Computed values

At the a learned potential, on a structure that the potential relaxed and DFT didn't level, Y$_2$Sc$_4$SiS$_5$ (P$\bar{3}$m1) shows a volume after relaxation with a machine-learning interatomic potential instead of DFT of 18.99 Å3/atom, an E$_f$ (MLIP energy and geometry, not DFT-relaxed) of -1.878 eV atom⁻¹ and a machine-learned force field energy above the hull of competing phases (MLFF-optimised geometry, not optimised by DFT) of 79 meV per atom. At the a learned potential, on a structure that the potential relaxed and DFT didn't level, Pt2OsO4 (C2/m) shows a volume after relaxation with a machine-learning interatomic potential instead of DFT of 11.95 Å3/atom, an E$_f$ (MLIP energy and geometry, not DFT-relaxed) of -0.557 eV atom⁻¹ and a machine-learned force field energy above the hull of competing phases (MLFF-optimised geometry, not optimised by DFT) of 120 meV per atom. According to a learned potential, on a structure that the potential relaxed and DFT didn't, BaSn$_2$F$_4$ (P4/nmm) has a volume after relaxation with a machine-learning interatomic potential instead of DFT of 20.96 Å3/atom, an E$_f$ (MLIP energy and geometry, not DFT-relaxed) of -2.732 eV atom⁻¹ and a machine-learned force field energy above the hull of competing phases (MLFF-optimised geometry, not optimised by DFT) of 114 meV per atom. At the a learned potential, on a structure that the potential relaxed and DFT didn't level, SrGa$_2$As$_2$O$_2$Te$_2$ (R$\bar{3}$m) shows a volume after relaxation with a machine-learning interatomic potential instead of DFT of 23.27 Å3/atom, an E$_f$ (MLIP energy and geometry, not DFT-relaxed) of -1.241 eV atom⁻¹ and a machine-learned force field energy above the hull of competing phases (MLFF-optimised geometry, not optimised by DFT) of 134 meV per atom. According to a learned potential, on a structure that the potential relaxed and DFT didn't, PbPdO$_3$ (Fd$\bar{3}$m) has a volume after relaxation with a machine-learning interatomic potential instead of DFT of 13.23 Å3/atom, an E$_f$ (MLIP energy and geometry, not DFT-relaxed) of -0.596 eV atom⁻¹ and a machine-learned force field energy above the hull of competing phases (MLFF-optimised geometry, not optimised by DFT) of 224 meV per atom. At the a learned potential, on a structure that the potential relaxed and DFT didn't level, Ba6Be4Zr2SiO16 (Fd-3) shows a volume after relaxation with a machine-learning interatomic potential instead of DFT of 15.57 Å3/atom, an E$_f$ (MLIP energy and geometry, not DFT-relaxed) of -3.246 eV atom⁻¹ and a machine-learned force field energy above the hull of competing phases (MLFF-optimised geometry, not optimised by DFT) of 124 meV per atom. According to a learned potential, on a structure that the potential relaxed and DFT didn't, MgGa$_2$As$_2$Se$_4$ (R$\bar{3}$m) has a volume after relaxation with a machine-learning interatomic potential instead of DFT of 23.49 Å3/atom, an E$_f$ (MLIP energy and geometry, not DFT-relaxed) of -0.723 eV atom⁻¹ and a machine-learned force field energy above the hull of competing phases (MLFF-optimised geometry, not optimised by DFT) of 37 meV per atom. At the a learned potential, on a structure that the potential relaxed and DFT didn't level, CuHg2ScTe4 (I-42m) shows a volume after relaxation with a machine-learning interatomic potential instead of DFT of 31.69 Å3/atom, an E$_f$ (MLIP energy and geometry, not DFT-relaxed) of -0.461 eV atom⁻¹ and a machine-learned force field energy above the hull of competing phases (MLFF-optimised geometry, not optimised by DFT) of 104 meV per atom.